Simulation summary

ligand-exchange pathway from SnH3(CH3) + BH3 to SnH4 + BH2CH3 in the gas phase
functional: PBE0-D3(BJ)//ωB97X-D3(BJ)
remark: not checked against measurements
enthalpy change of the reaction at 298 K: -37.6 kJ/mol

gas-phase conversion of RhH(CO)4 to Rh(CH3S)(CO)4 via protonolysis by CH3SH with release of H2
functional: PW6B95-D3(BJ)//ωB97X-D3(BJ)
remark: the same calculation in ωB97M-V missed its lab check on transition metals' reaction enthalpies
enthalpy change of the reaction at 298 K: 10.9 kJ/mol

ligand-exchange pathway from PtHCl(CO)2 + AlH3 to PtH2(CO)2 + AlH2Cl in the gas phase
functional: CCSD(T)//ωB97X-D3(BJ)
remark: not checked against measurements
enthalpy change of the reaction at 298 K: -119.1 kJ/mol

the gas-phase ligand exchange SiH(CH3)2(N(CH3)2) + BH3 → SiH2(CH3)(N(CH3)2) + BH2CH3
functional: PW6B95-D3(BJ)//ωB97X-D3(BJ)
remark: not checked against measurements
enthalpy change of the reaction at 298 K: -11.7 kJ/mol

gas-phase conversion of ScHCl2 to ScH2Cl via protonolysis by H2 with release of HCl
functional: PW6B95-D3(BJ)//ωB97X-D3(BJ)
remark: the same calculation in ωB97M-V missed its lab check on transition metals' reaction enthalpies
enthalpy change of the reaction at 298 K: 219.3 kJ/mol

gas-phase reaction CH2CNCCH → CHCNC + CH2
functional: r²SCAN-D4//PBE0-D3(BJ)
remark: not checked against measurements
reaction enthalpy Δ_rH at T = 298 K: 400.2 kJ/mol

the gas-phase ligand exchange MnCp2 + Al(CH3)3 → Mn(CH3)Cp + Al(CH3)2Cp
functional: ωB97M-V//ωB97X-D3(BJ)
remark: not checked against measurements; a ground state's spin is unsure
enthalpy change of the reaction at 298 K: 59.6 kJ/mol
reaction Gibbs energy Δ_rG at 100 °C and 1 bar: 58.1 kJ/mol
reaction Gibbs energy Δ_rG at 200 °C and 1 bar: 57.3 kJ/mol
reaction Gibbs energy Δ_rG at 300 °C and 1 bar: 56.5 kJ/mol
reaction Gibbs energy Δ_rG at 400 °C and 1 bar: 55.7 kJ/mol

gas-phase oxidative addition Ir(acac)(cod) + CH4 → IrH(acac)(CH3)(cod), acac: acetylacetonate, cod: 1,5-cyclooctadiene
functional: r²SCAN-D4//ωB97X-D3(BJ)
remark: the same calculation in ωB97M-V missed its lab check on transition metals' reaction enthalpies; a species has a lower, rearranged form
enthalpy change of the reaction at 298 K: 47.3 kJ/mol

the gas-phase ligand exchange Rh(Me-amd)(CO)2 + GeH4 → RhH(CO)2 + GeH3N(C(CH3)(NCH3))(CH3), Me-amd: N,N'-dimethylacetamidinate
functional: PBE0-D3(BJ)//ωB97X-D3(BJ)
remark: not checked against measurements
enthalpy change of the reaction at 298 K: 124.7 kJ/mol

gas-phase conversion of NbI5 to Nb(OOH)I4 via protonolysis by H2O2 with release of HI
functional: PW6B95-D3(BJ)//ωB97X-D3(BJ)
remark: the same calculation in ωB97M-V missed its lab check on transition metals' reaction enthalpies
enthalpy change of the reaction at 298 K: -22.7 kJ/mol

insertion channel of the gas-phase SiF2 + InF3 reaction leading to In(SiF3)F2
functional: PW6B95-D3(BJ)//ωB97X-D3(BJ)
enthalpy change of the reaction at 298 K: -278.5 kJ/mol

ligand-exchange pathway from HfH3F + SiH4 to HfH4 + SiH3F in the gas phase
functional: r²SCAN-D4//ωB97X-D3(BJ)
remark: not checked against measurements
enthalpy change of the reaction at 298 K: 137.0 kJ/mol

gas-phase silylation MoH2Cp2 + Si2Cl6 → MoH(SiCl3)Cp2 + SiHCl3
functional: r²SCAN-D4//ωB97X-D3(BJ)
remark: not checked against measurements
enthalpy change of the reaction at 298 K: -73.2 kJ/mol

SiH3N(CH2)(CH3) + CHF3 abstraction channel of the gas-phase SiH3N(CH3)2 + CF3 reaction
functional: CCSD(T)//ωB97X-D3(BJ)
enthalpy change of the reaction at 298 K: -63.3 kJ/mol

bimolecular gas-phase addition step CH3OH + CrO2Cl2 → Cr(OHCH2O)(OH)Cl2
functional: PW6B95-D3(BJ)//ωB97X-D3(BJ)
remark: not checked against measurements
enthalpy change of the reaction at 298 K: -233.0 kJ/mol

the gas-phase protolysis Ir(acac)(cod) + CH3CH(CH3)OH → Ir(CH3CH(CH3)O)(cod) + Hacac, Hacac: acetylacetone (enol), acac: acetylacetonate, cod: 1,5-cyclooctadiene
functional: PBE0-D3(BJ)//ωB97X-D3(BJ)
remark: the same calculation in ωB97M-V missed its lab check on transition metals' reaction enthalpies
enthalpy change of the reaction at 298 K: 128.8 kJ/mol

gas-phase oxidative addition CuCp + HCl → CuHCpCl
functional: r²SCAN-D4//ωB97X-D3(BJ)
remark: the same calculation in ωB97M-V missed its lab check on transition metals' reaction enthalpies; a species has a lower, rearranged form; the path may end in a higher isomer of the product; a species is a high-lying triplet, not what would really form
enthalpy change of the reaction at 298 K: 3.1 kJ/mol

gas-phase reaction Ti(CH3CH(CH3)O)4 + Al(CH3)3 → Ti(CH3CH(CH3)O)3(CH3) + Al(CH3CH(CH3)O)(CH3)2
functional: PBE0-D3(BJ)//ωB97X-D3(BJ)
remark: not checked against measurements
enthalpy change of the reaction at 298 K: 13.9 kJ/mol

gas-phase conversion of In(CH3)2(NH2) to In(CH3)(NH2)2 via protonolysis by NH3 with release of CH4
functional: ωB97M-V//ωB97X-D3(BJ)
enthalpy change of the reaction at 298 K: -31.6 kJ/mol
reaction Gibbs energy Δ_rG at 100 °C and 1 bar: -28.7 kJ/mol
reaction Gibbs energy Δ_rG at 200 °C and 1 bar: -28.4 kJ/mol
reaction Gibbs energy Δ_rG at 300 °C and 1 bar: -28.1 kJ/mol
reaction Gibbs energy Δ_rG at 400 °C and 1 bar: -28.0 kJ/mol

gas-phase protolysis Si(CH3)3(N(CH3)2) + CH3C(O)OH → Si(CH3)3(OC(CH3)(O)) + HN(CH3)2
functional: ωB97M-V//ωB97X-D3(BJ)
enthalpy change of the reaction at 298 K: -49.9 kJ/mol
reaction Gibbs energy Δ_rG at 100 °C and 1 bar: -48.3 kJ/mol
reaction Gibbs energy Δ_rG at 200 °C and 1 bar: -47.8 kJ/mol
reaction Gibbs energy Δ_rG at 300 °C and 1 bar: -47.3 kJ/mol
reaction Gibbs energy Δ_rG at 400 °C and 1 bar: -46.7 kJ/mol

ligand-exchange pathway from WH(O)F3 + BH3 to WH2(O)F2 + BH2F in the gas phase
functional: PBE0-D3(BJ)//ωB97X-D3(BJ)
remark: not checked against measurements
enthalpy change of the reaction at 298 K: -35.5 kJ/mol

the gas-phase abstraction Si(OCH3)4 + F → Si(OCH2)(OCH3)3 + HF
functional: ωB97M-V//ωB97X-D3(BJ)
enthalpy change of the reaction at 298 K: -156.5 kJ/mol
reaction Gibbs energy Δ_rG at 100 °C and 1 bar: -168.2 kJ/mol
reaction Gibbs energy Δ_rG at 200 °C and 1 bar: -171.9 kJ/mol
reaction Gibbs energy Δ_rG at 300 °C and 1 bar: -175.8 kJ/mol
reaction Gibbs energy Δ_rG at 400 °C and 1 bar: -179.8 kJ/mol

the gas-phase insertion ScCl3 + GeH2 → Sc(GeH2Cl)Cl2
functional: PW6B95-D3(BJ)//ωB97X-D3(BJ)
remark: the same calculation in ωB97M-V missed its lab check on transition metals' reaction enthalpies; the bond is only partly broken in the product
enthalpy change of the reaction at 298 K: -139.0 kJ/mol

the gas-phase protolysis SiH2Cl2 + HBr → SiH2BrCl + HCl
functional: CCSD(T)//ωB97X-D3(BJ)
enthalpy change of the reaction at 298 K: 4.5 kJ/mol